Simulation summary

Within scalar-relativistic r2SCAN, an isolated pair of neutral Ge and W atoms (lowest electronic state found, spin-unrestricted) is found to have a ⟨S²⟩(R = 0.8 Å) of 0.00, a ⟨S²⟩(R = 0.9 Å) of 0.00, a ⟨S²⟩(R = 1 Å) of 0.00, a ⟨S²⟩(R = 1.1 Å) of 2.01, a ⟨S²⟩(R = 1.2 Å) of 2.01 and a ⟨S²⟩(R = 1.3 Å) of 2.61.

Within scalar-relativistic r2SCAN, a neutral He atom interacting with a neutral Tl atom in vacuum (lowest-lying state found, unrestricted orbitals) is found to have a ⟨S²⟩(R = 1.4 Å) of 0.75, a ⟨S²⟩(R = 1.5 Å) of 0.75, a ⟨S²⟩(R = 1.6 Å) of 0.75, a ⟨S²⟩(R = 1.8 Å) of 0.75, a ⟨S²⟩(R = 2 Å) of 0.75 and a ⟨S²⟩(R = 2.2 Å) of 0.75.

a neutral Ar atom interacting with a neutral Sn atom in vacuum (lowest-lying state found, unrestricted orbitals) was studied in scalar-relativistic r2SCAN, where its ⟨S²⟩(R = 2 Å) equals 2.01, its ⟨S²⟩(R = 2.2 Å) equals 2.01, its ⟨S²⟩(R = 2.4 Å) equals 2.01, its ⟨S²⟩(R = 2.6 Å) equals 2.01, its ⟨S²⟩(R = 2.8 Å) equals 2.01 and its ⟨S²⟩(R = 3 Å) equals 2.01.

Within scalar-relativistic r2SCAN, a neutral Sr atom interacting with a neutral Tl atom in vacuum (lowest-lying state found, unrestricted orbitals) is found to have a ⟨S²⟩(R = 2.4 Å) of 3.76, a ⟨S²⟩(R = 2.6 Å) of 3.76, a ⟨S²⟩(R = 2.8 Å) of 3.76 and a ⟨S²⟩(R = 3 Å) of 1.09.